First-principles data

Mg2Si2Bi3Sb in C2 by DFT (PBEsol) => K0 39 GPa